Calculated properties

compound  space group  theory  calculated bandgap energy [eV]
ZrTi₂N₃I₃  P2₁/m  r²SCAN+rVV10  0.6